First-principles data

clean (11-20) face of InN, reaction N2H4(g) → NH2* + NH2* (dissociative adsorption; NH2 goes to the N atom and NH2 to the In atom) at two bonded surface atoms (bare In and bare N), surface supercell of 1.40 nm² by r2SCAN+rVV10 => new N-N bond length in the product 1.46 angstrom, bond distance of the new N-In bond in the product state 2.09 angstrom